Simulation summary

Compound; Symmetry; Case; Theory; Remark; Surface formation energy [J m⁻²]
Ta2Mo3; R-3m; (0001) surface, 9.3 Å film; r2SCAN+SOC; -; 3.66
Al2InN3; Cc; (010)-oriented surface, 4.9 Å thin film; SG4; doubtful: it includes the strain energy of another functional's geometry; 2.04
Mo6W3Nb2; C2/m; (110)-oriented surface, 8.8 Å thin film; LDA; doubtful: it includes the strain energy of another functional's geometry; 3.39
AlNiPdRh; F-43m; (110)-oriented surface, 6.3 Å thin film; r2SCAN; doubtful: it includes the strain energy of another functional's geometry; 1.79
Ta2NiAl3; P63/mmc; (10-10) surface, 8.8 Å film; EAM (force field); -; 1.41
PdAuSnSb; P3m1; (11-20) surface, 4.2 Å film; HSE06; doubtful: it includes the strain energy of another functional's geometry; 0.66
MgY6Ru5; Immm; (001) surface, 21.6 Å film; r2SCAN+SOC; doubtful: it includes the strain energy of another functional's geometry; 1.67
TcP3; Pnma; (010)-oriented surface, 4.6 Å thin film; r2SCAN+SOC; doubtful: it includes the strain energy of another functional's geometry; 1.59
TaLaSi3; P6_3/mmc; (11-20)-oriented surface, 12.4 Å thin film; HSEsol+SOC; doubtful: it includes the strain energy of another functional's geometry; 1.90
Ru3Sc3BP2; P-62m; (10-10)-oriented surface, 11.3 Å thin film; r2SCAN; -; 2.18
HoVO4; I41/amd; (110) surface, 10.0 Å film; PBEsol; -; 0.58
Al2GaV5; I4/mmm; (100)-oriented surface, 7.3 Å thin film; HISS; doubtful: it includes the strain energy of another functional's geometry; 2.26
Al4CuNi2; Amm2; (010)-oriented surface, 4.1 Å thin film; HSE06; doubtful: it includes the strain energy of another functional's geometry; 1.97
Zn2Rh2Mg; P4/mbm; (100)-oriented surface, 6.9 Å thin film; PBEsol; -; 1.77
FeCrV; P4/nmm; (100)-oriented surface, 7.1 Å thin film; TM; doubtful: it includes the strain energy of another functional's geometry; 3.58
Nb3Ta8; C2/m; (100)-oriented surface, 7.7 Å thin film; r2SCAN; -; 2.84
PtBaSi3; I4mm; (100)-oriented surface, 11.0 Å thin film; HSE06; doubtful: it includes the strain energy of another functional's geometry; 0.88
AlRhIrMg; F-43m; (110)-oriented surface, 4.3 Å thin film; PET-OMat-S (machine-learned potential); -; 1.74
Sn6Co4Y; I-42m; (001)-oriented surface, 13.9 Å thin film; r2SCAN; -; 1.00
NbHf3C2Si2; P3m1; (11-20)-oriented surface, 8.0 Å thin film; PBEsol; -; 2.46
CuAuCaGe2; I-4m2; (100)-oriented surface, 4.2 Å thin film; HSE06; doubtful: it includes the strain energy of another functional's geometry; 0.87
SnSi6C; Cm; (010)-oriented surface, 9.1 Å thin film; TM; doubtful: it includes the strain energy of another functional's geometry; 1.06
SnAuAg; F-43m; (110)-oriented surface, 13.6 Å thin film; SevenNet-l3i5 (machine-learned potential); -; 0.50
Mg2La3Ag; P4/mmm; (110) surface, 11.0 Å film; r2SCAN+SOC; doubtful: it includes the strain energy of another functional's geometry; 0.85
Sr2ZnO3; C2/c; (001) surface, 11.8 Å film; PBEsol; -; 1.01
GaNbF6; Fm-3m; (001)-oriented surface, 13.4 Å thin film; PET-MAD-S 1.6 (machine-learned potential); -; 0.04
Ti2HfSb; Cmcm; (001)-oriented surface, 5.9 Å thin film; PET-MAD-S 1.6 (machine-learned potential); -; 1.91
RhIrMg4Ge2; P-6m2; (11-20)-oriented surface, 10.7 Å thin film; PBEsol; -; 1.33
Ni6Pd; R-3m; (11-20)-oriented surface, 6.3 Å thin film; r2SCAN; -; 2.18
IrBaGeO6; P312; (11-20)-oriented surface, 5.1 Å thin film; PBEsol; not the ground state; 0.59
AuNb2; P4/nmm; (100)-oriented surface, 8.4 Å thin film; PBEsol; -; 2.32
AlCuRhSc; F-43m; (110)-oriented surface, 10.9 Å thin film; SG4; doubtful: it includes the strain energy of another functional's geometry; 1.60